We ran ωB97M-V/SMD//B3LYP-D4 with 12 explicit outer waters on the [Co(NH<sub>2</sub>OH)<sub>2</sub>(H<sub>2</sub>O)<sub>4</sub>]2+ cation in aqueous media (octahedral, quartet, ligand bound by 1 O on N and 1 amine N, protonated at O on N and amine N; ligand, in any protonation state: hydroxylamine) and found that its summed IAO partial charge of the outer waters is 0.38 e.

We ran rev-vdW-DF2 on SiCl<sub>2</sub>N(CH<sub>3</sub>)<sub>2</sub> on the Si-terminated (10-12) surface of NbSi<sub>2</sub> and found that its q<sub>Bader</sub>(ads) is -0.58 e, its adsorption-induced work function change at a coverage of one adsorbate per 1.53 nm² is -0.24 eV and its upper end of the adsorbate's harmonic vibrational spectrum is 3055 cm⁻¹.

When the complex stacking fault on (1 1 1) with displacement vector 1/6[1 1 -2] in L12 Al3Lu is calculated with PBEsol + Landauer transport (remark: the same calculation in r2SCAN missed its lab check on pure metals' clean boundaries), the resistance–area product (RA) is 1.08 fΩ m², the mean probability of electron backscattering at the interface is 38.4 % and the area-normalised Landauer conductance, G/A is 0.3555 ×10¹⁵ S/m².

When a full inhibitor layer of 1,2,4-triazole (bound by triazole → C2H3N3*) on Mo (110), bare (1.54 nm² cell, 2.6 molecules per nm²) is calculated with r2SCAN+rVV10, the work function is 3.49 eV.

We ran harmonic transition-state theory on optB88-vdW//rev-vdW-DF2 on the reaction O2* → 2 O* on Ir(111) precovered with 1.2 (EtCp) per nm² (1.61 nm² cell) (remark: the same calculation in rev-vdW-DF2 missed its lab check on clean surfaces' barriers) and found that its 200 °C forward rate constant, log10(k/s⁻¹) is 10.6, its 300 °C forward rate constant, log10(k/s⁻¹) is 11.0, its 400 °C forward rate constant, log10(k/s⁻¹) is 11.3 and its log10 of the reverse rate constant in s⁻¹ at 300 °C, per site at unit coverages is -7.7.

When the removal of one iodine atom from an isolated YI<sub>2</sub>(OH) molecule to leave YI(OH) is calculated with B2GP-PLYP-D3(BJ)//ωB97X-D3(BJ) (remark: not checked against measurements), the dissociation energy at 0 K is 3.91 eV.

When the Br⁻ + SnF<sub>2</sub>⁺ ion-pair channel of gas-phase SnF<sub>2</sub>Br under electron impact is calculated with r2SCAN-D4//ωB97X-D3(BJ) (remark: not checked against measurements), the E<sub>th</sub> (thermochemical, 0 K) is 8.88 eV.

When Br<sub>O</sub> in monoclinic HfO<sub>2</sub> (No. 14) (in its lowest form at each charge) is calculated with r2SCAN (remark: not checked against measurements), the trap level E<sub>t</sub> − E<sub>v</sub> (+/0) is 4.40 eV, the dε(+1/0)/dP, referenced to the VBM is 17 meV/GPa and the pressure coefficient of E<sub>C</sub> − ε(+1/0) is -11 meV/GPa.

When N on O's site next to interstitial F in α-quartz SiO2 (P3221) (charge -1, spin 1/2, about C1 symmetry, nucleus: Si with 3 O at 1.62 to 1.63 Å and 1 N at 1.69 Å, 1.69 Å from the atom with the most spin) is calculated with DD-PBE0 on HSE06 geometries, the Voronoi spin population of the atom is 0.023 electrons.

When Cr<sub>Ga</sub> in β-Ga<sub>2</sub>O<sub>3</sub> (on the Ga site with 4 O neighbours at a mean 1.84 Å, net spin 1 μB at charge +2 and 2 μB at charge +1, in a metastable form at charge +1) is calculated with DD-r2SCAN, the configuration-coordinate difference ΔQ between the q = +2 and q = +1 equilibrium geometries is 1.90 amu^½ Å and the largest atom displacement on changing charge state, +2/+1 is 0.11 Å.

We ran PBEsol on Pt on Ru's site at the basal ⟨a⟩ edge dislocation in Ru (No. 194) (Burgers vector 1/3⟨11-20⟩, line along ⟨1-100⟩, glide plane (0001), one defect per 9.3 Å of line) (remark: the same calculation in r2SCAN missed its lab check in other metals) and found that its dislocation binding energy E<sub>b</sub> (E<sub>b</sub> > 0 means attraction) is 0.62 eV.

We ran LAK on r2SCAN geometries on a Ga atom (bonded to 4 O at 1.80 to 1.95 Å) in reduced-density amorphous InGaZnO<sub>4</sub> (ρ = 5.24 g cm⁻³) (defect-free, quenched sample 5) (remark: such values missed their lab check; a learned potential made the glass) and found that its ⁷¹Ga C_Q is 24.4 MHz.

When H interstitial in 10:1:1 (In:Ga:Zn) amorphous In-Ga-Zn oxide (charge -1, with H bonded to Zn at 1.82 Å, In at 1.97 Å, In at 2.11 Å, and 2.44 Å from the nearest O) is calculated with r2SCAN (remark: a learned potential made the glass; this method's wavenumbers just missed their lab check), the top harmonic frequency among the H vibrations is 1395 cm⁻¹ and the H Bader charge is -0.50 e.

We ran r2SCAN+rVV10//rev-vdW-DF2 on the reaction Rh(EtCp)(CO)2* → Rh(cyclo[C(CHCH3)CHCHCHCH])(CO)2* + H* on Rh(111) (remark: the same calculation in rev-vdW-DF2 missed its lab check; it probably has a faster way to split; the slab's lower magnetic state isn't used) and found that its activation energy from the adsorbed reactant is 0.50 eV and its transition-state energy referenced to the vapor-phase reactant is -3.39 eV.

When the reaction RuI2* → RuI* + I* on Ru/Si-terminated CsCl-type RuSi(110) is calculated with harmonic transition-state theory on rev-vdW-DF2 (remark: this method missed its lab check on barriers), the 200 °C forward rate constant, log10(k/s⁻¹) is 6.0, the 300 °C forward rate constant, log10(k/s⁻¹) is 7.2, the 400 °C forward rate constant, log10(k/s⁻¹) is 8.0 and the log10 of the reverse rate constant in s⁻¹ at 300 °C, per site at unit coverages is 11.0.

We ran scalar-relativistic MP2 on the isolated neutral K–Ir diatomic system (lowest electronic state found, relative to the separate atoms) (remark: not checked against measurements) and found that its potential energy of interaction with the atoms 0.4 Å apart is 3881.2 eV, its potential energy of interaction with the atoms 0.45 Å apart is 2730.6 eV, its potential energy of interaction with the atoms 0.5 Å apart is 1968.3 eV, its potential energy of interaction with the atoms 0.6 Å apart is 1093.7 eV, its potential energy of interaction with the atoms 0.7 Å apart is 639.4 eV and its potential energy of interaction with the atoms 0.8 Å apart is 376.8 eV.

When the reaction aniline → NHPh* + H* (by N-H scission) on pristine RuO<sub>2</sub>(110) (1.18 nm² cell, gas at 10 Pa) is calculated with transition-state theory on r2SCAN+rVV10 (remark: this method missed its lab check on sticking probabilities; r2SCAN+rVV10's magnetism here may be an artefact), the log10 of the prefactor of the reaction from the adsorbed state in s⁻¹ at 250 °C is 12.8 and the log10 of the rate constant from the adsorbed state in s⁻¹ at 250 °C is 10.4.

We ran DD-PBE0 on HSE06 geometries on Os<sub>i</sub> in Si-I (charge -1, spin 1/2, about D2d symmetry, nucleus: Si with 4 Si at 2.35 to 2.38 Å and 1 Os at 2.70 Å, 2.7 Å from the atom with the most spin, mean of 4 alike) (remark: rough, as it's sensitive to the k-mesh; the isotropic part lacks core polarization) and found that its isotropic HFCC of ²⁹Si is 9.09 MHz and its ²⁹Si anisotropic hyperfine parameter b (with A∥ = a + 2b) is 0.51 MHz.

We ran rev-vdW-DF2 on hexafluoroacetylacetone (enol) adsorbed on bare θ-TaN(0001), ending in Ta (coverage 1.12 per nm², intact) (remark: the same calculation in r2SCAN+rVV10 missed its lab check; the surface is metastable, as it has a lower form; at best metastable, as a reacted form is lower in r2SCAN+rVV10) and found that its ΔE<sub>ads</sub> (negative means binding) is -4.23 eV.

We ran r2SCAN+rVV10//rev-vdW-DF2 on Si-terminated IrSi(011) bearing a CH<sub>3</sub>C adlayer (axes b < a < c) (1.57 nm² cell) (remark: not checked against measurements; the surface itself rearranges; at best metastable in rev-vdW-DF2) and found that its mean reaction energy per adsorbate for forming the adlayer from CH<sub>4</sub>(g) and H<sub>2</sub>(g), at 10.2 nm⁻² is 3.02 eV.

We ran scalar-relativistic CCSD(T) on the isolated neutral Sr–Bi diatomic system (lowest electronic state found, relative to the separate atoms) (remark: not checked against measurements; lacks spin-orbit coupling, which matters here) and found that its potential energy of interaction with the atoms 1.1 Å apart is 198.6 eV, its potential energy of interaction with the atoms 1.2 Å apart is 135.7 eV, its potential energy of interaction with the atoms 1.3 Å apart is 94.06 eV, its potential energy of interaction with the atoms 1.4 Å apart is 65.69 eV, its potential energy of interaction with the atoms 1.5 Å apart is 46.08 eV and its potential energy of interaction with the atoms 1.6 Å apart is 32.42 eV.

When gaseous SnH(NMe2)2⁺ (singlet, cation of: bis(dimethylamido)hydridotin) is calculated with ωB97X-D3(BJ), the E<sub>ZPE</sub> is 4.699 eV.

We ran ωB97M-V/C-PCM//B3LYP-D4 on Mo-O bond breaking by NH<sub>3</sub>(aq) in MoO<sub>3</sub> modeled as a MoO<sub>2</sub>(OH)-OMoO<sub>2</sub>OH cluster (3 further explicit waters, etchant at 1 mol/L, a path on which the metal first binds the new group) (remark: this method missed its lab check; the metal has fewer neighbors than in many solids, so may react far more easily than its film; the metal may hold too few waters; ωB97M-V's barriers on metals are below measured ones; forms with a further bridge, which can be much lower, were left out) and found that its overall free-energy barrier ΔG‡ (25 °C, largest climb from the reactants or any earlier minimum) is 63.1 kJ/mol and its log10 of the per-bond transition state theory rate in s⁻¹ at 25 °C in 1 M etchant is 1.7.

We ran ωB97M(2)//ωB97M-V on the gas-phase reaction MoO2I2 + H2 → MoO2HI + HI (remark: not checked against measurements) and found that its H<sub>TS</sub> − ΣH(separated reactants) at 298 K, one step is 155.0 kJ/mol.